| formula | symmetry | case | theory | remark | result |
|---|---|---|---|---|---|
| La2Co2GaAs | Imm2, No. 44 | - | DFT (PBEsol) | - | density of states N(E) averaged over approximately E_F ± 0.2 eV 0.857 states/eV per atom |
| La2MnAlO6 | R-3, No. 148 | same cell size and shape as La2MnFeO6 | DFT (PBE) | - | density of states N(E) averaged over approximately E_F ± 0.2 eV 0.309 states/eV per atom; DOS spin polarization near E_F 100 %; max. atomic spin moment m_s 3.587 Bohr magnetons |
| BaNi2As2 | C2/m | +1.2% biaxial strain in the (001) plane | DFT (PBEsol) | - | density of states N(E) averaged over approximately E_F ± 0.2 eV 0.718 states/eV per atom; elastic strain energy 2.207 meV/atom; avg. in-plane stress (+ = tension) 1.496 GPa |
| ordered Ta0.5Nb0.5C | P-6m2, No. 187 | - | DFT (PBE) | - | density of states N(E) averaged over approximately E_F ± 0.2 eV 0.396 states/eV per atom; Fermi velocity averaged over the Fermi surface 4.396 10⁵ m/s |
| NbW2 | Fmmm, No. 69 | - | DFT (PBEsol) | - | density of states N(E) averaged over approximately E_F ± 0.2 eV 0.443 states/eV per atom; Fermi velocity averaged over the Fermi surface 8.302 10⁵ m/s |
| Ge3C | R3m, No. 160 | - | LAK | - | density of states N(E) averaged over approximately E_F ± 0.2 eV 0.117 states/eV per atom |
| Cr3GaO | Pm-3m, No. 221 | same cell size and shape as Cr3GaN | PW91 | - | density of states N(E) averaged over approximately E_F ± 0.2 eV 0.923 states/eV per atom; max. atomic spin moment m_s 0.000 Bohr magnetons |
| RhPt | R-3m, No. 166 | - | DFT (PBEsol) | - | density of states N(E) averaged over approximately E_F ± 0.2 eV 1.653 states/eV per atom; Fermi velocity averaged over the Fermi surface 4.362 10⁵ m/s |
| Ni2AgGe | Fm-3m | - | DFT (r2SCAN) | - | density of states N(E) averaged over approximately E_F ± 0.2 eV 0.552 states/eV per atom; Fermi velocity averaged over the Fermi surface 5.999 10⁵ m/s; polycrystalline shear modulus in the Voigt-Reuss-Hill approximation 9.66 GPa; E_VRH 28.43 GPa; elastic constant C11 176.6 GPa; elastic constant C12 163.8 GPa |
| LiBiSe3 | R-3c, No. 167 | - | r²SCAN+D4 | - | density of states N(E) averaged over approximately E_F ± 0.2 eV 0.483 states/eV per atom |
| GaAlNP | P-6m2 | - | DFT (PBEsol) | doubtful | density of states N(E) averaged over approximately E_F ± 0.2 eV 0.077 states/eV per atom |
| C11b niobium disilicide | - | - | DFT (r2SCAN) | - | density of states N(E) averaged over approximately E_F ± 0.2 eV 0.291 states/eV per atom; Fermi velocity averaged over the Fermi surface 7.176 10⁵ m/s |
| BiRuO3 | R3m | - | LDA+U | - | density of states N(E) averaged over approximately E_F ± 0.2 eV 0.684 states/eV per atom; max. atomic spin moment m_s 0.014 Bohr magnetons |
| Ti2NiSi6 | I4/mmm | - | DFT (r2SCAN) | - | density of states N(E) averaged over approximately E_F ± 0.2 eV 0.410 states/eV per atom |
| In2PSb | R3m | at 8 GPa | DFT (LDA) | - | density of states N(E) averaged over approximately E_F ± 0.2 eV 0.031 states/eV per atom |
| Nb2MnSi6 | C222 | - | DFT (LDA) | - | density of states N(E) averaged over approximately E_F ± 0.2 eV 0.372 states/eV per atom; DOS spin polarization near E_F -24.86 %; max. atomic spin moment m_s 0.688 Bohr magnetons |